| crystal | space group | theory | result |
|---|---|---|---|
| monoclinic ZnMnGe2N4 | P2_1 | r²SCAN | mean atomic volume 11.6 Å³/atom |
| orthorhombic Na2BeCl4 | Pnma | r2SCAN0 | theoretical smallest direct band-gap energy Eg,dir 8.15 eV; mass density 2.02 g/cm3; energy relative to the most stable decomposition products -21 meV/atom |
| orthorhombic Cs5Co2F12 | Cmmm | r2SCAN+U | E_f -2.63 eV atom⁻¹ |
| monoclinic ordered In0.5Al0.5SiO3 | C2 | r²SCAN | magnetic moment per atom 0.00 Bohr magnetons per atom |
| Tl2Pb(SeO4)2 | R-3m | HSE06 | theoretical band gap Eg 4.86 eV |
| cubic Sm3PbN | Pm-3m | r²SCAN | mass density 9.25 g/cm3; energy relative to the most stable decomposition products -2 meV/atom; N(EF) 0.58 per eV per atom |
| orthorhombic Sr2CrRuO6 | Cmc2_1 | PBE+U | theoretical band gap Eg 0.70 eV |
| Ba3Pt | R-3 | HSE06 | E_f -0.57 eV atom⁻¹ |